{"compound": "Be1 Hf1 S5 Sr2", "space_group": "Cmc2₁", "method": "r²SCAN shifted to the HSE06 gap", "calculated onset above band gap [eV]": 0.79, "onset of direct absorption at 10 per μm [eV]": 3.63, "direct absorption at 589 nm [per μm]": 0.12, "efficiency of an ideal solar cell 0.5 μm thick by direct absorption [%]": 9.6}
{"compound": "Ho4 N2 S3", "space_group": "C2/m", "method": "r²SCAN shifted to the HSE06 gap", "remark": "4f levels left out", "calculated onset above band gap [eV]": 0.95, "onset of direct absorption at 10 per μm [eV]": 3.57, "direct absorption at 589 nm [per μm]": 0.00, "efficiency of an ideal solar cell 0.5 μm thick by direct absorption [%]": 4.6}
{"compound": "Ag3 As2 Fe1 O8", "space_group": "C2/m", "method": "r²SCAN+U shifted to the HSE06 gap", "calculated onset above band gap [eV]": 0.46, "onset of direct absorption at 10 per μm [eV]": 3.58, "direct absorption at 589 nm [per μm]": 0.00, "efficiency of an ideal solar cell 0.5 μm thick by direct absorption [%]": 5.0}
{"compound": "Cu2 Se2 Sr1", "space_group": "Pnma", "method": "r²SCAN shifted to the HSE06 gap", "calculated onset above band gap [eV]": 0.09, "onset of direct absorption at 10 per μm [eV]": 2.47, "direct absorption at 589 nm [per μm]": 5.5, "efficiency of an ideal solar cell 0.5 μm thick by direct absorption [%]": 28.1}
{"compound": "C₂₁H₁₄O₂S", "space_group": "P2₁", "method": "r²SCAN+rVV10 shifted to the HSE06 gap", "calculated onset above band gap [eV]": 0.06, "onset of direct absorption at 10 per μm [eV]": 1.84, "direct absorption at 589 nm [per μm]": 0.40, "efficiency of an ideal solar cell 0.5 μm thick by direct absorption [%]": 15.5}
{"compound": "Ba1 Fe2 Se3", "space_group": "Pm", "method": "r²SCAN+rVV10 shifted to the HSE06 gap", "calculated onset above band gap [eV]": 0.03, "onset of direct absorption at 10 per μm [eV]": 2.19, "direct absorption at 589 nm [per μm]": 2.3, "efficiency of an ideal solar cell 0.5 μm thick by direct absorption [%]": 21.9}
{"compound": "Cu2 Li1 Se4 V1", "space_group": "P4̄2m", "method": "r²SCAN shifted to the HSE06 gap", "calculated onset above band gap [eV]": 0.78, "onset of direct absorption at 10 per μm [eV]": 2.50, "direct absorption at 589 nm [per μm]": 0.037, "efficiency of an ideal solar cell 0.5 μm thick by direct absorption [%]": 9.8}
{"compound": "Ag2 S1", "space_group": "Ama2", "method": "r²SCAN shifted to the HSE06 gap", "calculated onset above band gap [eV]": 0.06, "onset of direct absorption at 10 per μm [eV]": 2.67, "direct absorption at 589 nm [per μm]": 6.4, "efficiency of an ideal solar cell 0.5 μm thick by direct absorption [%]": 30.3}
{"compound": "La1 S6 Sm2 Tl3", "space_group": "C2/m", "method": "r²SCAN+rVV10 shifted to the HSE06 gap", "remark": "4f levels left out", "calculated onset above band gap [eV]": 0.86, "onset of direct absorption at 10 per μm [eV]": 3.85, "direct absorption at 589 nm [per μm]": 0.00, "efficiency of an ideal solar cell 0.5 μm thick by direct absorption [%]": 2.2}
{"compound": "Bi2 Ra1 Th1", "space_group": "R3̄m", "method": "r²SCAN+rVV10 shifted to the HSE06 gap", "calculated onset above band gap [eV]": 0.56, "onset of direct absorption at 10 per μm [eV]": 1.02, "direct absorption at 589 nm [per μm]": 36, "efficiency of an ideal solar cell 0.5 μm thick by direct absorption [%]": 2.7}
{"compound": "O4 W1 Zr1", "space_group": "I4₁/amd", "method": "r²SCAN+U shifted to the HSE06 gap", "calculated onset above band gap [eV]": 0.54, "onset of direct absorption at 10 per μm [eV]": 4.67, "direct absorption at 589 nm [per μm]": 0.00, "efficiency of an ideal solar cell 0.5 μm thick by direct absorption [%]": 3.3}
{"compound": "As6 Bi1 K3 Se12", "space_group": "P3̄", "method": "r²SCAN+rVV10 shifted to the HSE06 gap", "calculated onset above band gap [eV]": 0.17, "onset of direct absorption at 10 per μm [eV]": 2.74, "direct absorption at 589 nm [per μm]": 0.21, "efficiency of an ideal solar cell 0.5 μm thick by direct absorption [%]": 17.4}
{"compound": "Ag2 Ba1 Se4 Si1", "space_group": "I222", "method": "r²SCAN+rVV10 shifted to the HSE06 gap", "calculated onset above band gap [eV]": 1.36, "onset of direct absorption at 10 per μm [eV]": 3.18, "direct absorption at 589 nm [per μm]": 0.27, "efficiency of an ideal solar cell 0.5 μm thick by direct absorption [%]": 7.9}
{"compound": "Mo2 O7 Y2", "space_group": "I4₁/a", "method": "r²SCAN+U shifted to the HSE06 gap", "calculated onset above band gap [eV]": 0.49, "onset of direct absorption at 10 per μm [eV]": 2.02, "direct absorption at 589 nm [per μm]": 11, "efficiency of an ideal solar cell 0.5 μm thick by direct absorption [%]": 18.2}
{"compound": "Rb5PdPoO2", "space_group": "P4/mmm", "method": "r²SCAN+rVV10 shifted to the HSE06 gap", "calculated onset above band gap [eV]": 1.09, "onset of direct absorption at 10 per μm [eV]": 2.87, "direct absorption at 589 nm [per μm]": 0.034, "efficiency of an ideal solar cell 0.5 μm thick by direct absorption [%]": 4.0}
{"compound": "FrICl2", "space_group": "R-3m", "method": "r²SCAN+rVV10 shifted to the HSE06 gap", "calculated onset above band gap [eV]": 0.35, "onset of direct absorption at 10 per μm [eV]": 5.09, "direct absorption at 589 nm [per μm]": 0.00, "efficiency of an ideal solar cell 0.5 μm thick by direct absorption [%]": 0.7}
{"compound": "N2 Sr1 V1", "space_group": "P2₁/c", "method": "r²SCAN shifted to the HSE06 gap", "calculated onset above band gap [eV]": 0.02, "onset of direct absorption at 10 per μm [eV]": 1.66, "efficiency of an ideal solar cell 0.5 μm thick by direct absorption [%]": 31.4}
{"compound": "PdSnSe4", "space_group": "C2/m", "method": "r²SCAN+rVV10 shifted to the HSE06 gap", "calculated onset above band gap [eV]": 0.55, "onset of direct absorption at 10 per μm [eV]": 1.19, "direct absorption at 589 nm [per μm]": 60, "efficiency of an ideal solar cell 0.5 μm thick by direct absorption [%]": 6.2}
{"compound": "LiBiSeS", "space_group": "R3m", "method": "r²SCAN shifted to the HSE06 gap with spin–orbit coupling", "calculated onset above band gap [eV]": 0.12, "onset of direct absorption at 10 per μm [eV]": 1.92, "direct absorption at 589 nm [per μm]": 18, "efficiency of an ideal solar cell 0.5 μm thick by direct absorption [%]": 28.8}
{"compound": "Cr1 Rb2 Se2", "space_group": "Ibam", "method": "r²SCAN+rVV10 shifted to the HSE06 gap", "calculated onset above band gap [eV]": 0.00, "onset of direct absorption at 10 per μm [eV]": 2.27, "direct absorption at 589 nm [per μm]": 0.00, "efficiency of an ideal solar cell 0.5 μm thick by direct absorption [%]": 13.1}
{"compound": "Br6 Li2 Na1 Tl1", "space_group": "R3", "method": "r²SCAN+rVV10 shifted to the HSE06 gap", "calculated onset above band gap [eV]": 0.05, "onset of direct absorption at 10 per μm [eV]": 2.85, "direct absorption at 589 nm [per μm]": 0.00, "efficiency of an ideal solar cell 0.5 μm thick by direct absorption [%]": 9.8}
{"compound": "KNaSnS2", "space_group": "C2/m", "method": "r²SCAN+rVV10 shifted to the HSE06 gap", "calculated onset above band gap [eV]": 0.03, "onset of direct absorption at 10 per μm [eV]": 3.19, "direct absorption at 589 nm [per μm]": 0.00, "efficiency of an ideal solar cell 0.5 μm thick by direct absorption [%]": 14.8}
{"compound": "Bi1 Se2", "space_group": "C2/m", "method": "r²SCAN shifted to the HSE06 gap with spin–orbit coupling", "calculated onset above band gap [eV]": 0.13, "onset of direct absorption at 10 per μm [eV]": 1.69, "direct absorption at 589 nm [per μm]": 22, "efficiency of an ideal solar cell 0.5 μm thick by direct absorption [%]": 14.8}
{"compound": "Co3 Ir1 Sb12", "space_group": "R3̄", "method": "r²SCAN shifted to the HSE06 gap with spin–orbit coupling", "calculated onset above band gap [eV]": 0.00, "onset of direct absorption at 10 per μm [eV]": 1.58, "direct absorption at 589 nm [per μm]": 46, "efficiency of an ideal solar cell 0.5 μm thick by direct absorption [%]": 13.5}